Simulation summary

Compound & Symmetry & Method & Remark & Theoretical E_g [eV] \\
\hline
Al3B2Sb5 & R3m, #160 & TASK & doubtful: so small a gap may close between the k-points & 0.0 \\